r2SCAN meta-GGA predicts that Zr5Ir2 intermetallic (C2/c) has an interband imaginary permittivity ε″ at 3 eV of 14 and an interband imaginary permittivity ε″ at 5 eV of 11.